## AuCuGeS₄Zn in #82
HSE06 results
calculated Eg: 1.55 eV